Crystal  Space group  System  Theory  Remark  Result  measured
Hg3Mn4Pd  Im-3m, no. 229  -  AM05  -  net magnetic moment μ 0.00 μB per atom  -
WMoIrCoCu4  Amm2  -0.5% biaxial strain in the (001) plane  PET-OMat-S (machine-learned potential)  -  ΔE vs. the undeformed cell 0.517 meV/atom; ⟨σ∥⟩ (tension positive) -1.303 GPa  -
NbSSe3Sn  P3m1, no. 156  -  optB88-vdW  -  calculated energy gap 0.00 eV  -
Zn2SSe  P63mc  -  DFT (PBEsol)  -  ΔEf -0.74 eV/atom  -
Ba3HfPb2O9  Amm2  -  DFT (PBEsol)  doubtful: the gap is so narrow that the bands may be inverted  conduction-band effective mass 0.15 m_e  -
CoGd3Ti  C2/m, no. 12  -  PBE+U  -  largest atomic spin magnetic moment 7.070 Bohr magnetons  -
CdS2Zn  P-4m2, no. 115  -  DFT-LDA  -  volume per atom 21.4 Å³/atom  -
CrSe2  Pa-3, no. 205  -  DFT-LDA  doubtful: it includes the strain energy of another functional's geometry  ΔEf -0.33 eV/atom  -
C2Ge5Si5  P3m1, no. 156  -  GFN1-xTB (tight binding)  -  wavenumber of the lowest-lying optical phonon at the Brillouin zone centre (negative if imaginary) -48.49 cm-1  -
Co3Ge2SiTi3  P-6, no. 174  (10-10)-plane biaxial strain: +3%, cell clamped out of plane  DFT (PBE)  -  net magnetic moment μ 0.06 μB per atom  -
In5N2Sb3  I-4m2, no. 119  -  SevenNet-0 (machine-learned potential)  doubtful: it relaxed to a cell whose proportions differ from the given one's by over 8%  wavenumber of the lowest-lying optical phonon at the Brillouin zone centre (negative if imaginary) 12.54 cm-1  -
Mo2PdPt3  Pmm2, no. 25  under biaxial strain of -1% in the (001) plane  DFT (PBEsol)  -  maximum first-shell Pt–neighbour separation r_max 2.815 Å; strain perpendicular to the (001) plane 0.703 %  -
CuAu-ordered AlAs2Ga  P-4m2, no. 115  under biaxial strain of -1% in the (001) plane  PET-OMat-S (machine-learned potential)  -  volume per atom 23.4 Å³/atom  -
LaMg2O2P  I4/mmm, no. 139  -  SevenNet-l3i5 (machine-learned potential)  -  wavenumber of the lowest-lying optical phonon at the Brillouin zone centre (negative if imaginary) -131.9 cm-1  -
LaP3V5  Cmcm, no. 63  -  DFT (PBE)  -  ΔEf -0.82 eV/atom  -
IrNi3Cu2Al4  P3m1  -  DFT (PBE)  -  ΔEf -0.36 eV/atom  -
zinc-blende SiGe  F-43m  -  GFN1-xTB (tight binding)  -  E − E(Cc) 13.31 meV/atom  -
CoFe2Ni2  I4/mmm, no. 139  -  MACE-MPA-0 (machine-learned potential)  -  volume per atom 11.5 Å³/atom  -
KO6ScZr2  Pmm2, no. 25  -  vdW-DF2  doubtful  hole effective mass (harmonic mean over directions) 2.173 m_e  -
BaY2MnO5  Immm  -  DFT (PBEsol)  -  calculated energy gap 0.00 eV  -
Al3GaO6  R-3  R-3 order with 29% unlike pairs  DFT (PBEsol)  -  energy per atom referenced to the R3 atomic arrangement 1.462 meV/atom  -
Al4AsN3  P-43m, no. 215  -  DFT (PBE)  -  ΔEf -0.79 eV/atom  -
Mg3O4Zn  C2/m, no. 12  under biaxial strain of -1.2% in the (001) plane  DFT (PBEsol)  -  volume per atom 9.3 Å³/atom  -
wurtzite BN  -  under biaxial strain of -0.8% in the (11-20) plane  DFT (PBEsol)  -  εs 6.7  unstrained BN (hexagonal, P63/mmc): static permittivity = 4.08 (ceramic, 298 K, at 1 MHz)